{"compound": "Mg at the Σ7 (321)[-111] symmetric tilt grain boundary in bcc Mo", "system": "one solute atom per 0.93 nm²", "method": "r2SCAN meta-GGA", "remark": "not checked against measurements", "free-surface segregation energy from a substitutional site in bulk Mo (negative if bound) (solute at its most stable site on either fracture surface) [eV]": -1.80}
{"compound": "interfacial Re at coincident Mo(110)/3C-SiC(111) (Si-terminated)", "system": "A = 0.84 nm² per solute, coincidence lattice of 6:5 surface meshes, azimuthal rotation 19.5°, SiC strained by 2.3% and 0.2%", "method": "r2SCAN meta-GGA", "remark": "not checked against measurements; an idealized interface, with no sites tried inside the SiC", "free-surface segregation energy from a substitutional site in bulk Mo (negative if bound) (solute on the Mo fracture surface) [eV]": -0.15}
{"compound": "W segregant at the Ta-terminated Mo(110)/WC-type TaN(0001) coincidence interface", "system": "A = 1.05 nm² per solute, coincidence lattice of 15:14 surface meshes, azimuthal rotation 0.4°, TaN strained by 1.4% and -0.7%", "method": "r2SCAN meta-GGA", "remark": "not checked against measurements; an idealized interface, with no sites tried inside the TaN; the host has moments that may be an artifact", "free-surface segregation energy from a substitutional site in bulk Mo (negative if bound) (solute on the Mo fracture surface) [eV]": 0.01}
{"compound": "S at the Mo/TiN coincidence phase boundary, (110) plane of Mo against the N-terminated (111) plane of TiN", "system": "A = 0.98 nm² per solute, coincidence lattice of 14:13 surface meshes, azimuthal rotation 0.8°, TiN strained by 0.2% and -2.7%", "method": "r2SCAN meta-GGA", "remark": "not checked against measurements; an idealized interface, with no sites tried inside the TiN; the fracture surfaces are metastable", "free-surface segregation energy from a substitutional site in bulk Mo (negative if bound) (solute on the Mo fracture surface) [eV]": -5.15}
{"compound": "Ti segregant at the coincidence interface between Mo(110) and β-Si3N4(0001)", "system": "A = 1.05 nm² per solute, coincidence lattice of 15:2 surface meshes, azimuthal rotation 19.5°, Si3N4 strained by 3.6% and 1.5%", "method": "r2SCAN meta-GGA", "remark": "not checked against measurements; an idealized interface, with no sites tried inside the Si3N4", "free-surface segregation energy from a substitutional site in bulk Mo (negative if bound) (solute on the Mo fracture surface) [eV]": -0.08}